Simulation summary

## initially clean α-MoO$_3$(010) surface after adsorption of 10.8 HCl molecules per nm², 1.29 nm² surface cell
r²SCAN+rVV10 results
remark: a rebuilt layer, which a real surface needn't reach; from a provisional projection; the slab may be too thin
mean ICOHP of the intact back bonds to O before the modification (lifted surface Mo bonded to 3 Cl of the added atoms): -4.88 eV
mean ICOHP of the intact back bonds to O after the modification (lifted surface Mo bonded to 3 Cl of the added atoms): -5.16 eV